Computed values

crystal	symmetry	case	functional	result
Nb0.5Ti1.5GaC	P6_3/mmc	randomly substituted solid solution	DFT-r2SCAN	average Ti–C bond length 2.12 Å; average Nb–C bond length 2.16 Å
Sc0.75Mg0.25Pd3	Pm-3m	random alloy	DFT-r2SCAN	average Sc–Pd bond length 2.80 Å; average Mg–Pd bond length 2.80 Å